First-principles data

With r2SCAN+rVV10, we obtain for TiCl4 adsorbed on TiN(111), with a full layer of F in the places of the next N (coverage 1.08 per nm², intact) (remark: an idealized termination) an E_def,surf of 0.00 eV, an adsorbate strain energy (distortion/interaction analysis) of 0.00 eV, an E_int between the deformed adsorbate and surface of -0.42 eV, a nonlocal dispersion contribution to the adsorption energy of -0.33 eV, an adsorption ΔZPE of 0.01 eV and a highest-frequency harmonic mode of the adsorbate of 499 cm⁻¹.